Simulation summary

rev-vdW-DF2 run on chd adsorbed on Rh(111) precovered with 1.9 acac per nm², 1.57 nm² cell, acac: acetylacetonate, chd: 1,3-cyclohexadiene finished: nearest-neighbour C_ads–Rh_surf distance = 2.12 Å, nearest-neighbour H_ads–Rh_surf distance = 1.97 Å, d_max(C-C) within the adsorbate = 1.53 Å